We ran HISS on RaS2 in C2/c and found that its min. optical phonon freq. at Γ (imag. as negative) is 52.59 cm^-1.

We ran PBEsol on ferroelectric LiNbO3 in R3c (+3.6% shear strain between [0001] and [1-100]) and found that its min. optical phonon freq. at Γ (imag. as negative) is 147.7 cm^-1, its mean electronic dielectric constant ε$_∞$ is 5.416 and its orientationally averaged refractive index in the long-wavelength limit is 2.327. In the lab, unstrained LiNbO3 (R3c) shows an electronic permittivity of 4.5 (single crystal, at 1060 nm, square of refractive index at 1.06 um) and a refractive index of 2.29 (at 633 nm, zero field).

When Na2CuBi in Cmcm is calculated with PBEsol, the V/N is 25.1 A^3/atom.

We ran HSE06 on orthorhombic TaIr$_5$ in Cmmm ((001) in-plane biaxial strain of +1.5%, no out-of-plane cell relaxation) and found that its mean density of states in a window of roughly ±0.2 eV centred on E$_F$ is 0.400 states/eV per atom, its elastic strain energy is 16.67 meV/atom and its mean in-plane stress σ$_∥$ (positive = tensile) is 11.76 GPa.

We ran PET-MAD-S 1.6 (machine-learned potential) on ZrMo5C6 in P4/mmm and found that its polycrystalline shear modulus in the Voigt-Reuss-Hill approximation is 123.3 GPa, its Hill-averaged Young's modulus is 324.1 GPa, its C11 is 418.6 GPa, its C12 is 291.8 GPa, its C13 is 154.6 GPa and its C33 is 577.5 GPa.

We ran r2SCAN on monoclinic Cu$_{10}$AgAu in C2/m and found that its crystallographic density D$_x$ is 10.43 g/cm³, its ⟨d$_{NN}$⟩ is 2.541 Å, its lattice parameter a is 7.399 Å, its lattice constant b is 7.408 Å, its lattice parameter c is 5.762 Å and its β angle of the conventional unit cell is 108.5 °.

When orthorhombic Li$_2$GeSSe$_2$ in Cmc2$_1$ is calculated with rSCAN (remark: doubtful: it includes the strain energy of another functional's geometry), the formation energy is -0.93 eV atom⁻¹.

When CaMo2O4 in I41/amd (+3.6% uniaxial strain along [100]) is calculated with r2SCAN, the max. atomic spin moment m$_s$ is 1.686 μ_B, the elastic strain energy is 13.10 meV/atom and the uniaxial normal stress (compression negative) is 9.705 GPa.

We ran HISS on tetragonal AgCu$_2$AsSe$_4$ in I$\bar{4}$2m (in the unit cell of AgCu$_2$AsS$_4$) and found that its calculated band gap is 1.36 eV.

We ran r2SCAN on triclinic Zr$_2$TaNb$_5$O$_{12}$ in P1 and found that its formation energy is -2.88 eV atom⁻¹.

We ran HSE06 on tetragonal Sr$_2$Se$_3$ in I4$_1$md (remark: without LO-TO splitting) and found that its highest optical phonon frequency at Γ is 275 cm^-1.

When orthorhombic KTlInTaSe$_4$ in I222 is calculated with r2SCAN+D3(BJ)-ATM, the V/N is 30.6 A^3/atom.

When rhombohedral Na$_3$Ag$_3$Sb$_2$ in R$\bar{3}$m ([0001] axis strained uniaxially by -1%) is calculated with PBEsol, the elastic strain energy is 0.342 meV/atom and the uniaxial normal stress (compression negative) is -0.442 GPa.

We ran PBEsol on LuBiV2O8 in I-4 and found that its incompressibility is 149 GPa.

We ran r2SCAN on rhombohedral TaNb$_2$Au$_6$ in R$\bar{3}$m (under 8 GPa pressure) and found that its V/N is 16.6 A^3/atom.

When tetragonal Ta$_4$Rh$_4$Ga$_2$BiSb in I$\bar{4}$ is calculated with B3LYP, the incompressibility is 163 GPa.

We ran optB86b-vdW on rhombohedral Zr$_2$CSn in R$\bar{3}$m (in the unit cell of Ti$_2$CSn) and found that its calculated band gap is 0.00 eV.

We ran WC on tetragonal Co$_4$Ni$_2$AlIn$_5$ in I4/mmm and found that its mean density of states in a window of roughly ±0.4 eV centred on E$_F$ is 0.678 states/eV per atom.

We ran PBEsol on tetragonal LaCuAl$_2$Ga in I4mm (under biaxial strain of -3% in the (001) plane) (remark: without LO-TO splitting) and found that its highest optical phonon frequency at Γ is 309 cm^-1.

We ran HSE06 on monoclinic PbCl$_2$ in P2$_1$/m (remark: without LO-TO splitting) and found that its highest optical phonon frequency at Γ is 190 cm^-1.

When InGaPSb in P2221 is calculated with PET-OMAD-S (machine-learned potential), the Debye characteristic temperature from elastic data is 250.2 K.

We ran HSEsol on hexagonal Sc$_4$SnN$_2$S in P$\bar{6}$m2 and found that its V/N is 15.2 A^3/atom.

When Sc4Au3In in R-3m (at 3 GPa) is calculated with HSE06, the mean density of states in a window of roughly ±0.2 eV centred on E$_F$ is 0.485 states/eV per atom.

We ran PET-OMat-S (machine-learned potential) on HfV3P2 in I4mm (remark: without LO-TO splitting) and found that its highest optical phonon frequency at Γ is 411 cm^-1.